Simulation summary

We ran hybrid DFT (HSE06) on CdZnSe2 in Cm and found that its formation energy is -0.81 eV per atom.

We ran MS2 on K2TeO4 in I4/mmm (remark: doubtful: it includes the strain energy of another functional's geometry) and found that its formation energy is -1.58 eV per atom.

When In2AlGaSe6 in P1, No. 1 is calculated with TPSS (remark: doubtful: it includes the strain energy of another functional's geometry), the formation energy is -0.63 eV per atom.

We ran DFT (PBEsol) on Mg2TaIn in P4/mmm and found that its formation energy is 0.17 eV per atom.

When CaOCl in C2/m, No. 12 is calculated with rVV10, the formation energy is -2.41 eV per atom.

When NiV in Pm-3m, No. 221 is calculated with DFT (LDA) (remark: doubtful), the formation energy is 0.04 eV per atom.

We ran DFT (r2SCAN) on NaInO2 in R3m and found that its formation energy is -1.86 eV per atom.

We ran hybrid DFT (HSE06) on Zr3Nb3N4 in R32, No. 155 and found that its formation energy is -1.34 eV per atom.

We ran MS-B86bl on RhPt2Mg3 in P4/mmm, No. 123 and found that its formation energy is -0.71 eV per atom.

When CsRb2TaSe4 in I-42m, No. 121 is calculated with DFT (PBEsol), the formation energy is -1.08 eV per atom.

When Hf3SiC in Pm-3m, No. 221 is calculated with DFT (PBEsol), the formation energy is -0.43 eV per atom.

When Zr3Mo2 in R-3m, No. 166 is calculated with SevenNet-0 (machine-learned potential), the formation energy is -0.08 eV per atom.